Ag at the Σ11 (113)[1-10] symmetric tilt grain boundary in fcc Rh, one solute atom per 0.84 nm² by RPBE (remark: only its sign in r2SCAN was checked against measurements) -> Rice-Wang change in the work of separation per solute atom (negative if embrittling) (solute at its most stable site on either fracture surface) -1.14 eV
Re at the Σ19 (116)[1$\bar{1}$0] symmetric tilt grain boundary in bcc Mo, Γ = 1/0.61 atoms/nm² by RPBE (remark: only its sign in r2SCAN was checked against measurements) -> Rice-Wang change in the work of separation per solute atom (negative if embrittling) (solute at its most stable site on either fracture surface) 0.33 eV